| formula | symmetry | case | method | remark | result | experiment |
|---|---|---|---|---|---|---|
| Zn on Fe(100) in pseudomorphic registry | - | - | RPBE | the same calculation in r2SCAN+rVV10 missed its lab check on wetting | energy cost per film atom of growing monolayer 1 from strain-free bulk metal (negative when wetting is favoured) -0.63 eV; energy per atom to add ML 2, referenced to strain-free bulk metal 0.04 eV; energy per atom to add ML 3, referenced to strain-free bulk metal 0.05 eV; surface energy change Δγ at 1 ML, with the film metal referenced to its bulk -1.24 J m-2; binding energy per atom of the first monolayer relative to free atoms (positive = bound) 1.37 eV; subsurface burial energy of the first monolayer, per atom (negative if burial is favored) 0.98 eV | - |
| lanthanum substituted on the hafnium site at the 180° domain wall on (010) in ferroelectric Pca2_1 HfO₂ | - | defect of charge -1 at (0, 0, 0) in paraelectric parent coordinates, one per 106 Å² of Pbca-like wall, tetragonal pattern inverted, polar layers unshifted, oxygen traversing the cation plane as the wall advances | PBEsol on r2SCAN+rVV10 geometries | not checked against measurements | energy barrier for moving the defect-free domain wall over the same wall area 1.488 eV | - |
| rutile-type TiO₂ with 1 N and 1 F substituted on the O sublattice per 8-formula-unit cell | - | lowest in energy of the arrangements tried, relaxed to σij = 0, Cm space group, indexed on the ideal rutile cell with a ≤ b | r2SCAN+rVV10 | this method missed its lab check; undoped rutile TiO2 comes out much too soft | frequency of the soft mode polarized along a 90 cm^-1; frequency of the soft mode polarized along b 90 cm^-1; c-axis soft-mode frequency 99 cm^-1; proportion of the ionic dielectric response along a arising from the soft phonon 0.13; fractional soft-mode contribution to ε_ion along b 0.13; relative contribution of the soft mode to the lattice dielectric constant along c 0.46 | - |
| gas-phase reaction Te(iPr)2 + NH3 → Te(iPr)(NH2) + C3H8 | - | - | PBE0-D3(BJ) | not checked against measurements; the barrier from the reactants' complex may be much higher | ΔH^‡ at 298 K for one step, referenced to isolated reactants 228.7 kJ/mol; activation entropy ΔS‡ at 298 K and 1 bar, elementary step, referenced to the isolated reactants -142 J/(mol K) | - |
| CH3CHOH adsorbed on Mo(110) | - | - | rev-vdW-DF2 | this method missed its lab check | energy of formation from CH₄(g), H₂O(g) and H₂(g) 0.98 eV | - |
| Nb at the coincidence interface of Mo(110) with Ti-terminated TiN(111) | - | one solute atom per 0.98 nm², matched at 14:13 surface cells, rotated by 0.8°, TiN strained by 0.2% and -2.7% | r2SCAN | not checked against measurements; an idealized interface, with no sites tried inside the TiN | segregation energy at the most stable site, relative to a substitutional site in bulk Mo (negative = favorable segregation) 0.07 eV | - |
| orthorhombic PtNbSi | Pnma, no. 62 | after r2SCAN structural relaxation, unit cell with b < a < c | PBEsol + Boltzmann transport with a constant relaxation time | the same calculation in r2SCAN missed its lab check on Hall coefficients for a constant mean free path | ordinary low-field Hall coefficient RH for B ∥ a at 295 K (negative for electrons) -3.31 ×10⁻¹⁰ m³/C; ordinary Hall effect (OHE) coefficient in a weak b-axis magnetic field at 295 K (negative for electrons) -7.07 ×10⁻¹⁰ m³/C; low-field ordinary RH (295 K, H ∥ c) 1.64 ×10⁻¹⁰ m³/C; ordinary Hall coefficient R0 in the weak-field limit at 295 K, averaged over directions (negative for electron-like carriers) -2.91 ×10⁻¹⁰ m³/C | - |
| Al₀.₇₅Sc₀.₂₅N (wurtzite), Hf content 6.25% of cation sites, compensating cation vacancies 2.08% of cation sites | - | (0001)-oriented film at -1% biaxial strain, single Al₃₂Sc₁₂Hf₃N₄₈ special quasirandom structure | LDA | not checked against measurements | longitudinal sound velocity v33^D 8.22 km/s | - |
| bare ruthenium(0001) | - | reaction [C6H17N2Si]* + Ru(dmbd)(CO)3 → [C6H17N2Si]Ru(dmbd)(CO)2* + CO (Ru(dmbd)(CO)3 = tricarbonyl(2,3-dimethylbutadiene)ruthenium) at a full inhibitor layer of bis(dimethylamino)dimethylsilane (bound by SiMe2(NMe2)2 → SiC6H17N2* + ½ H2; 1.9 per nm²), lateral cell area: 1.57 nm² | r2SCAN+rVV10 | an unconfirmed saddle | q_Bader of the reacting N atom at the transition state -1.46 e; q_Bader of the reacting Ru atom at the transition state 0.86 e; q_Bader of the reacting C atom at the transition state 1.06 e | - |
| amorphous hydrogenated silicon carbonitride (a-SiCN:H) containing 39 at.% hydrogen (Si₃₆N₂₂C₂₈H₅₄ model) | - | reaction Si-H + HF → Si-F + H2 of one molecule with one Si-H bond, Si–H 1.5 Å, one bond taken as typical, target Si bearing 1 H, 1 N and 2 C, outgoing H linked to 1 Si | PBE0-D3(BJ) on r2SCAN+rVV10 geometries | not checked against measurements; the glass is a bond-switching model | pre-reaction complex (PRC) formation energy from the free gas molecule and the empty glass host -0.30 eV | - |
| cubic C | Fd-3m, no. 227 | Ti_C, charge -1, spin 1/2, about D2d symmetry, nucleus: C with 4 C at 1.49 to 1.56 Å, 2.57 Å from the atom with the most spin, mean of 8 alike | DD-PBE0 on HSE06 geometries | - | ¹³C Fermi contact term a 37.8 MHz; dipolar part of the ¹³C hyperfine interaction, (A∥ − A_iso)/2 1.37 MHz; atomic spin population (Voronoi partitioning) 0.013 electrons | - |
| 4H-SiC | - | Ti_C, site 2b, first coordination shell 4 × Si, average site–Si distance 1.88 Å | DD-RSH-CAM | less sure for a partly filled d or f shell; this method missed its lab check | (3+/2+) charge transition level above the VBM 0.33 eV; (3+/2+) charge transition level below the CBM 3.01 eV; (2+/+) charge transition level above the VBM 1.67 eV; (2+/+) charge transition level below the CBM 1.67 eV; (+/0) charge transition level above the VBM 2.70 eV; (+/0) charge transition level below the CBM 0.64 eV | SiC (4H, P63mc): defect level below the conduction band = 0.12 eV (for Ti, donor), defect level below the conduction band = 0.17 eV (for Ti, donor) |
| Al(C2H5)I adsorbed on Al-terminated Al3Ta(110) | - | - | RPBE//rev-vdW-DF2 | the same calculation in rev-vdW-DF2 missed its lab check | formation energy ΔEf with respect to solid aluminum and gaseous CH₄, HI and H₂ 0.14 eV | - |
| 2-atom ruthenium nucleus on the clean monoclinic HfO₂(-111) surface | - | lowest-energy structure found, unreacted with the surface | rev-vdW-DF2 | the same calculation in r2SCAN+rVV10 missed its lab check; rests on an intact structure that is metastable against reacting with the surface | binding energy per atom relative to isolated adatoms (positive = bound) 0.80 eV; ΔE for detaching one adatom to infinite separation on the surface 1.59 eV | - |
| tetragonal Pd₂SrSb₂ | P4/nmm, no. 129 | relaxed using the r2SCAN functional | PBEsol | - | product of bulk resistivity and electron mean free path for current along a, with constant mean free path 14.7 ×10⁻¹⁶ Ω m²; c-axis ρ₀λ figure of merit in the constant-mean-free-path approximation 40.4 ×10⁻¹⁶ Ω m²; resistivity scaling figure of merit ρλ (constant-λ approximation, from orientation-averaged σ) 18.7 ×10⁻¹⁶ Ω m² | - |
| isolated system of one neutral silicon atom and one neutral bismuth atom | - | ΔE = E_pair − ΣE_atom, lowest electronic state identified | scalar-relativistic PBE0 | not checked against measurements | interaction potential at an internuclear distance of 0.6 Å 980.2 eV; interaction potential at an internuclear distance of 0.7 Å 594.2 eV; interaction potential at an internuclear distance of 0.8 Å 365.2 eV; interaction potential at an internuclear distance of 0.9 Å 227.2 eV | - |
| Mn substituting for Ni at the (011) twin boundary in MnP-type NiSi | - | one solute atom per 0.66 nm² | PBEsol | not checked against measurements | solute binding energy at the most stable site relative to a substitutional site in bulk NiSi, negative if bound -0.11 eV | - |
| electron-induced heterolysis GaCl₂(NH₂) → GaCl₂⁺ + NH₂⁻ in the gas phase | - | - | CCSD(T)//ωB97X-D3(BJ) | not checked against measurements | 0 K thermochemical limit for the reaction 11.18 eV | - |
| amorphous SiO₂ with 4.1 OH groups/nm² | - | adsorbed product of the step O-H* + (O)2Hf(C5H5)(NMe2)* → (O)3Hf(C5H5)* + HNMe2 (earlier: HfCp(NMe2)3 binds at O-H and loses NMe2 as HNMe2, then the grafted group loses NMe2 as HNMe2 to another O-H), 0.69 nm⁻² coverage | r2SCAN on r2SCAN+rVV10 geometries | one small patch, and a learned potential made the glass; the surface is metastable, as it has a lower form; the product may have lower forms | adsorbate-induced vacuum level shift relative to the adsorbate-free surface -0.42 eV | - |
| gaseous BiI3 | - | - | PBE0-D3(BJ) | - | dipole moment 2.49 D; ε_HOMO -7.61 eV; calculated energy difference between the LUMO and the HOMO 4.62 eV; ZPE 4.0 kJ/mol; standard entropy S° at 298 K 396 J/(mol K); harmonic frequency of the strongest IR band 170 cm^-1 | - |
| wurtzite CdSe | P63mc | interstitial Cl, with the pure elements as reservoirs | r2SCAN+rVV10 with HSE06 band edges | a lower state may be missing; not checked against measurements | formation energy ΔEf with the Fermi level at the center of the bandgap 0.32 eV; ground-state defect charge for EF − EV = Eg/2 -1 e | - |
| cleavage of the Si–N bond of the silicon nitride cluster model Si(NH₂)(OH)₂-NH₂ by HF in aqueous solution | - | associative pathway, 3 additional explicit waters, etchant concentration 1 mol/L | PBE0-D3(BJ)/SMD//B3LYP-D4 | this method missed its lab check | free energy of the pre-reaction complex with respect to the isolated reactants at 25 °C -20.1 kJ/mol; first transition-state free energy referenced to the reactants at infinite separation (silicon–fluorine bond formation, 25 °C) 12.3 kJ/mol; free energy of the adduct intermediate relative to the isolated reactants at 25 °C -45.4 kJ/mol; Gibbs free energy change ΔG on going from the separated reactants to the second TS (Si–N scission) at 25 °C -26.9 kJ/mol; relative Gibbs energy of the post-reaction complex (25 °C, separated reactants as zero) -85.6 kJ/mol | - |
| Li/Nb co-substituted wurtzite GaN with cation-site fractions of 8.33% Li and 8.33% Nb | - | stress-free, one Ga₄₀Li₄Nb₄N₄₈ SQS, homogeneous ferroelectric reversal along the path through the layered-hexagonal nonpolar reference | HSE06 on r2SCAN+rVV10 geometries | not checked against measurements | activation barrier for ferroelectric switching 272.5 meV per formula unit | - |
| bare copper(111) | - | reaction HfCp(NMe2)3 → C11H22HfN3* + H* (by C-H scission; HfCp(NMe2)3 = (cyclopentadienyl)tris(dimethylamido)hafnium) at a full inhibitor layer of diethyl sulfide (bound by Et2S → C4H9S* + ½ H2; 2.7 per nm²), lateral cell area: 1.48 nm² | r2SCAN+rVV10 | an unconfirmed saddle | C–H distance between the reacting atoms in the transition state 2.03 Å; H–Cu distance between the reacting atoms in the transition state 1.98 Å; C–Cu distance between the reacting atoms in the transition state 3.07 Å | - |
| gaseous WOCl4(SMe2) | - | name: tetrachloro(dimethyl sulfide)oxotungsten | ωB97X-D3(BJ) | - | W–O separation 1.669 Å; shortest centre–ligand W–Cl bond distance 2.292 Å; maximum centre-to-ligand W–Cl distance 2.311 Å; W–S separation 2.806 Å; smallest chlorine–tungsten–chlorine angle 89 deg; widest angle at tungsten between two W–Cl bonds 162 deg | - |
| non-crystalline In–Ga–Zn oxide with [In]:[Ga]:[Zn] = 5:1:3 | - | O atom (neighbours Ga at 1.85 Å (which has 4 O), Zn at 1.97 Å (4 O), In at 2.24 Å (6 O), Zn at 2.47 Å (4 O)), no defects, quench #2, broadening = 1 eV, energy calibrated to expt. ZnO peak | LAK with a full core hole on r2SCAN geometries | not checked against measurements; a learned potential made the glass | peak absorption cross section at the oxygen K edge (1st peak out of 2) 0.93 Mb; O K-edge absorption cross section at the 2nd of 2 peaks 0.98 Mb | - |
| clean (0001) surface of β-Si₃N₄ | - | intact adsorbed SiH4, 0.67 nm⁻² coverage | r2SCAN on r2SCAN+rVV10 geometries | the surface is metastable, as it has a lower form; at best metastable, as a reacted form is lower | adsorbate-induced vacuum level shift relative to the adsorbate-free surface -0.35 eV | - |
| tetragonal (P42/nmc) Hf₀.₅Zr₀.₅O₂ doped with W on 6.25% of the cation sites and charge-compensating vacancies on 3.12% of the cation sites | - | zero pressure, one Zr₁₅Hf₁₄W₂O₆₄ SQS | PBEsol | the same calculation in r2SCAN+rVV10 missed its lab check; the tetragonal cell is distorted, and is tetragonal only on average | mean static relative permittivity at constant strain 33.3; smallest principal component of the clamped static dielectric tensor 23.2; middle eigenvalue of the static dielectric tensor at fixed strain 34.7; largest principal static dielectric constant at fixed strain 42.1 | - |
| P21/c-phase Hf₀.₅Zr₀.₅O₂ with 12.5% of cation sites La, 6.25% of cation sites Ge and 3.12% of O sites vacant to compensate charge | - | zero pressure, one Hf₁₃Zr₁₃La₄Ge₂O₆₂ SQS | r2SCAN | not checked against measurements | smallest of the three pseudocubic lattice parameters 5.186 Å; median of the three pseudocubic lattice parameters 5.214 Å; length of the longest pseudocubic cell edge 5.346 Å | - |
| amorphous InGaZnO4 of low density (4.75 g/cm³) | - | Ga atom (bonded to 4 O at 1.81 to 1.87 Å), defect-free, quenched sample 2 | LAK on r2SCAN geometries | such values missed their lab check; a learned potential made the glass | C_Q (e²qQ/h) of ⁷¹Ga 15.4 MHz | - |
| an isolated pair of neutral Mn and Zn atoms | - | lowest electronic state found, head-on collision, by centre-of-mass energy | scalar-relativistic LDA | not checked against measurements | minimum internuclear distance at a collision energy of 1 eV 1.965 Å; minimum internuclear distance at a collision energy of 3 eV 1.760 Å; minimum internuclear distance at a collision energy of 10 eV 1.488 Å; minimum internuclear distance at a collision energy of 30 eV 1.235 Å; minimum internuclear distance at a collision energy of 100 eV 0.966 Å; minimum internuclear distance at a collision energy of 300 eV 0.737 Å | - |
| O_i defect in amorphous In-Ga-Zn oxide, cation ratio In:Ga:Zn = 2:3:1 | - | peroxide configuration when the defect charge is 0, one O coordinated by Ga (1.97 Å) and two In (2.33, 2.58 Å), the other by two In (2.29, 2.43 Å), Fermi energy at the conduction band edge, relative to ½O₂ | HSE06 (relaxed in HSE06) | a learned potential made the glass; not checked against measurements, and a related check on crystals missed; one site in one model | formation energy at charge 0 0.99 eV; formation energy at charge -1 0.02 eV; formation energy at charge -2 -1.55 eV | - |